Calculated properties

According to r2SCAN+rVV10, against HSE06's band edges, interstitial Ni in BiSbTe3 [P2/m] has a donor level below the CBM of 0.62 eV and a depth of the deepest CTL from the closest band edge of 0.02 eV.
According to r2SCAN's harmonic phonons, wurtz-kesterite SnZnLi2S4 has a fixed-lattice zero-point renormalisation (ZPR) of the bandgap using r2SCAN phonons of -199 meV and a band gap renormalization at 300 K (fixed lattice, r2SCAN phonons) of -372 meV.
According to DFT (r2SCAN), Bi2SmO4Cl [P4/mmm] has an incompressibility of 75 GPa.
At the DFT (r2SCAN) level, CrHf48Mg15N16 [Fmm2] shows a density of 10.81 g/cm³, an energy relative to competing phases of 101 meV/atom, an atomisation energy per atom of 5.88 eV atom⁻¹ and a N(E_F) of 0.52 per eV per atom.
At the r2SCAN+rVV10 level, Er2C2Te [C2/c] shows an E_form of -0.93 eV atom⁻¹.
According to r2SCAN+rVV10, Sc2Te3 [P3m1] has a density of 4.68 g/cm³, an energy relative to competing phases of 214 meV/atom and an atomisation energy per atom of 4.42 eV atom⁻¹. In the lab, Sc2Te3 (hexagonal) shows a density of 5.29 g/cm³ (298 K). In the lab, Sc2Te3 (phase not stated) shows a cohesive energy of 4.38 eV per atom (heats of formation).
According to DFT (r2SCAN), the (001) surface of Ta4NiAl [P4/mcc] (no spin) has an E_vac − E_F of 4.38 eV.
At the DFT (r2SCAN) level, rocksalt BiNd (spin-restricted) shows an E_form of -1.21 eV atom⁻¹. Experimentally, BiNd (NaCl type, Fm-3m) has a formation enthalpy of -53.2 kcal/mol.